Simulation summary

We ran harmonic transition-state theory on rev-vdW-DF2 on the reaction RuCp2* → Ru(cyclo[CCHCHCHCH])(Cp)* + H* on Ru(10-11) (remark: this method missed its lab check on barriers; an adsorbate's ring lies on the surface, and has nearly left its metal) and found that its log10 of the backward rate constant in s⁻¹ (300 °C, per site at unit coverages) is -16.1.
When the surface reaction Si$_3$H$_8$* → SiH$_3$SiHSiH$_3$* + H* on the (111) face of NiSi with mixed Ni–Si termination and 1.9 preadsorbed OCH(CH3)CH2N(CH3)2 per nm² (1.54 nm² cell, dmap: 1-dimethylamino-2-propoxide) is calculated with harmonic transition-state theory on RPBE//rev-vdW-DF2 (remark: the layer rearranges into a lower form than its reference; the layer has a lower arrangement that the search missed), the log10 of the backward rate constant in s⁻¹ (300 °C, per site at unit coverages) is 2.0.